Calculated properties

## Cd3ZnSe4 (space group Pmc21)
PET-OMAD-S+D3(BJ) (machine-learned potential) results
total-energy difference E − E(ordered P21): -1.237 meV per atom